At the r²SCAN level, BeAl2O4 in R-3, rhombohedral shows a net spin moment of 0.00 Bohr magnetons per atom.

According to GGA-PBEsol, MoGeSb in P4/nmm, tetragonal has a net spin moment of 0.00 Bohr magnetons per atom.

At the r²SCAN level, Zr3V3N in Fd-3m shows a net spin moment of 0.01 Bohr magnetons per atom.

According to r²SCAN, Mn4GaSe8 in F-43m, cubic has a net spin moment of 1.15 Bohr magnetons per atom.